Simulation summary

compound	symmetry	system	functional	remark	result	measured
rhombohedral Al2InScO6	R3, rhombohedral	(11-20) in-plane biaxial strain of +2%	MACE-MPA-0 (machine-learned potential)	-	V/N 10.6 Å³/atom	-
orthorhombic TiGeO4	Pmmm, orthorhombic	-	GGA-PBE	-	conduction-band effective mass 0.47 m_0	-
trigonal Ta5HfC6	P-3m1, trigonal	-	GGA-PBE	doubtful: it includes the strain energy of another functional's geometry	ΔH_f -0.72 eV per atom	-
trigonal LaZnKH6	P3m1, trigonal	-	GGA-PBEsol	-	ε(0) 25.1	-
tetragonal LaLi3	P4/mmm, tetragonal	-	GGA-PBE	doubtful: the cell is unstable against strain in DFT	second-order elastic constant C11 4.47 GPa; second-order elastic constant C12 28.00 GPa; second-order elastic constant C13 10.78 GPa; second-order elastic constant C33 27.31 GPa; second-order elastic constant C44 2.46 GPa	-
rutile niobium(IV) oxide	-	under an applied pressure of 6 GPa	HSE	-	computed band gap E_g 0.00 eV	NbO2 (I41/a) at ambient pressure: band gap = 0.88 eV
Hf3Si3N8	R3	-	PET-OMAD-S (machine-learned potential)	without LO-TO splitting	highest Γ-point phonon frequency 906 1/cm	-
orthorhombic PbK4I6	Pbam, orthorhombic	-	GGA-PBEsol	doubtful	hole effective mass (harmonic mean over directions) 2.886 m_0	-
trigonal AlGaInAs3	P3m1, trigonal	-	GGA-PBE	-	compression modulus 57 GPa	-
MnIr3	Cmcm	-1% biaxial strain in the (001) plane	GGA-PBEsol	-	distance from iridium to the furthest atom in its first coordination sphere 2.704 Å; strain along the (001) plane normal 0.610 %	-
rutile germanium(IV) oxide	-	+6.75% shear, axes [100] and [001]	PBE0@PBE	-	computed band gap E_g 4.15 eV	unstrained GeO2 (rutile, P42/mnm): optical gap = 5.35 eV (direct-allowed transition)
rhombohedral Sn2NiCu3Ag2	R3m, rhombohedral	under an applied pressure of 1.5 GPa	LDA	-	computed band gap E_g 0.00 eV	-